Within r2SCAN+rVV10, hexagonal CaAuBi [P63mc] is found to have a bulk modulus B of 60 GPa.
Within r2SCAN+rVV10, WO3 [P21/c] is found to have a bulk modulus B of 51 GPa.
Within DFT-PBE, orthorhombic Ti7Pt2B10 [Cmmm] is found to have a bulk modulus B of 235 GPa.
orthorhombic TiFe2P2 [Pnma] was studied in DFT (r2SCAN), where its bulk modulus B equals 220 GPa.
tetragonal Mg3Ti4V2N9 [I41/a] (no spin) was studied in DFT (r2SCAN), where its bulk modulus B equals 247 GPa.
orthorhombic RbNbB2O6 [Pmn21] was studied in r2SCAN+rVV10, where its bulk modulus B equals 53 GPa.
Within DFT (r2SCAN), Mo2Tc3N3 [P-6m2] is found to have a bulk modulus B of 359 GPa.
hexagonal ScZrTaB6 [P6mm] was studied in DFT (r2SCAN), where its bulk modulus B equals 248 GPa.
monoclinic CsLiF2 [C2/c] was studied in DFT (r2SCAN), where its bulk modulus B equals 32 GPa.
Within r2SCAN+rVV10, rhombohedral Mg2TiO3(TeO3) [R-3] is found to have a bulk modulus B of 61 GPa.
monoclinic Tl2WO2F4 [C2] was studied in r2SCAN+rVV10, where its bulk modulus B equals 38 GPa.
Within DFT (r2SCAN), tetragonal Y2ZnSb4 [I-4m2] (no spin) is found to have a bulk modulus B of 63 GPa.
orthorhombic YCuAl [Cmcm] was studied in DFT (r2SCAN), where its bulk modulus B equals 88 GPa.
Within DFT (r2SCAN), tetragonal YCo4B4 [P42/nmc] is found to have a bulk modulus B of 237 GPa.
Li3Be2B [R-3m] (no spin) was studied in DFT (r2SCAN), where its bulk modulus B equals 30 GPa.
cubic Cs2SiF6 [Fm-3m] was studied in DFT (r2SCAN), where its bulk modulus B equals 20 GPa.
rhombohedral Mg5TeO6(TeO3)2 [R3] was studied in r2SCAN+rVV10, where its bulk modulus B equals 56 GPa.
Within DFT (r2SCAN), CaBe2N2 [I4/mmm] is found to have a bulk modulus B of 154 GPa.
tetragonal Tl2BaCl4 [I-42d] was studied in r2SCAN+rVV10, where its bulk modulus B equals 31 GPa.
hexagonal LuHfCo6B4 [P6/mmm] was studied in DFT (r2SCAN), where its bulk modulus B equals 245 GPa.
Within DFT-PBE, tetragonal SrBeO2 [I-42d] is found to have a bulk modulus B of 117 GPa.
D019 MoRh3 [P63/mmc] was studied in DFT (r2SCAN), where its bulk modulus B equals 297 GPa.
monoclinic Mn2O3(OH) [C2/m] was studied in r2SCAN+U, where its bulk modulus B equals 136 GPa.
Within r2SCAN+rVV10, NdAlTeO6 [P-31c] is found to have a bulk modulus B of 161 GPa.